First-principles data

We ran DFT (PBEsol) on Au3B2 [R-3c] and found that its volume is 13 Å³/atom.